DFT results

Crystal; Space group; Case; Method; Remark; Net spin moment of the cell [μB]
Na2ZnHfO4; C2/m; La substituting for Hf, 25% La; r²SCAN+rVV10; doubtful; 1